Within GGA-PBEsol, Ta at the Σ27 (115) symmetric tilt grain boundary (tilt axis [1-10]) in fcc Cu (1.00 nm² per solute atom) (remark: the same calculation in r2SCAN missed its lab check) is found to have an E_seg,min (from a bulk Cu substitutional site, negative if bound) of -0.58 eV.